Calculated properties

r2SCAN+SOC gives the (11-20) face of rhombohedral LaPd2Ga (space group R-3m, No. 166) (film thickness 8.8 Å) a surface formation energy of 1.2 J m⁻².

HSE06 hybrid DFT predicts that the (100) surface of Cd2HgS2Te (space group I-4m2) (6.5 Å film) has a surface formation energy of 0.3 J m⁻².

optPBE-vdW gives the (11-20) face of rhombohedral SrAgBi (space group R-3m, No. 166) (film thickness 10.0 Å) (remark: doubtful: it includes the strain energy of another functional's geometry) a surface formation energy of 0.6 J m⁻².

r2SCAN meta-GGA predicts that the (100) face of orthorhombic K2PtSb2 (space group Cmcm, No. 63) (film thickness 10.3 Å) has a surface formation energy of 0.3 J m⁻².

HISS gives the (001) face of cubic AgAl (space group Fd-3m, No. 227) (film thickness 6.0 Å) (remark: doubtful: it includes the strain energy of another functional's geometry) a surface formation energy of 1.0 J m⁻².

optB88-vdW gives the (11-20) surface of RhPd (space group P3m1) (9.5 Å film) (remark: doubtful: it includes the strain energy of another functional's geometry) a surface formation energy of 2.2 J m⁻².

HSE06 hybrid DFT gives the (10-11) face of rhombohedral dibarium nitride (space group R-3m, No. 166) (film thickness 10.1 Å) (remark: doubtful: it includes the strain energy of another functional's geometry) a surface formation energy of 0.2 J m⁻².

MACE-MPA-0 (machine-learned potential) gives the (100) face of tetragonal ordered Zr0.5Ti0.5O2 (space group P-42_1m, No. 113) (film thickness 11.8 Å) a surface formation energy of 0.7 J m⁻².

r2SCAN meta-GGA predicts that the (001) face of orthorhombic AgCuAu2Sn2 (space group Immm, No. 71) (film thickness 13.5 Å) has a surface formation energy of 0.7 J m⁻².

r2SCAN+SOC predicts that the (100) face of tetragonal InGa2As2Sb (space group I-4m2, No. 119) (film thickness 4.2 Å) (remark: doubtful: it includes the strain energy of another functional's geometry) has a surface formation energy of 0.5 J m⁻².

SG4 gives the (001) face of orthorhombic PdAu2In6 (space group Immm, No. 71) (film thickness 13.7 Å) (remark: doubtful: it includes the strain energy of another functional's geometry) a surface formation energy of 0.8 J m⁻².

rigid-ion Morse (force field) predicts that the (010) face of monoclinic ordered Mg0.25Zn0.75O (space group P2_1/m, No. 11) (film thickness 4.5 Å) has a surface formation energy of 2.0 J m⁻².

r2SCAN meta-GGA gives the (11-20) face of trigonal YScPd2Ga2 (space group P-3m1, No. 164) (film thickness 8.8 Å) a surface formation energy of 1.6 J m⁻².

r2SCAN meta-GGA predicts that the (001) surface of Ta3Au2 (space group I4/mmm) (22.8 Å film) has a surface formation energy of 1.8 J m⁻².

WC predicts that the (010) face of orthorhombic Hf3NbCN2 (space group Imm2, No. 44) (film thickness 11.3 Å) (remark: doubtful: it includes the strain energy of another functional's geometry) has a surface formation energy of 1.7 J m⁻².

r2SCAN meta-GGA predicts that the (100) face of tetragonal GdPt2Si2 (space group P4/nmm, No. 129) (film thickness 8.3 Å) (remark: doubtful: it includes the strain energy of another functional's geometry) has a surface formation energy of 1.4 J m⁻².